Simulation summary

- GaScO₃ (gallium scandium oxide) (space group R32, No. 155): PBEsol (remark: doubtful) direction-averaged hole mass mh (harmonic mean) 1.408 mₑ
- 1T-germanium diiodide, free-standing 2D crystal, 1 ML: PBE (remark: doubtful) direction-averaged hole mass mh (harmonic mean) 0.836 mₑ